Simulation summary

When the P recoil in indium monophosphide (space group F-43m, no. 216) (144-atom simulation box at 0 K, individual trajectory at recoil energy 15.7 eV, 4 bonded In neighbours, impulse along [-0.08 -1 -0.75] at 33° to the direction towards one of them, P atom 4.1 Å forward along the recoil axis and 0.7 Å off it) is calculated with r2SCAN molecular dynamics, the potential energy relative to the perfect crystal at 3.42 fs is 0.62 eV, the potential energy relative to the perfect crystal at 5.77 fs is 1.85 eV, the potential energy relative to the perfect crystal at 8.23 fs is 3.81 eV, the potential energy relative to the perfect crystal at 12.41 fs is 6.96 eV, the potential energy relative to the perfect crystal at 17.25 fs is 6.19 eV and the potential energy relative to the perfect crystal at 26.49 fs is 4.38 eV.